Calculations on Al₂GaSb₃ (Pmn2₁, no. 31) with r2SCAN yield a V/N of 29.3 Å³/atom.
With HSE06, we obtain for Mo2RuAl3 (P63/mmc) a density of states within about 0.4 eV of the Fermi energy of 0.438 states/eV per atom.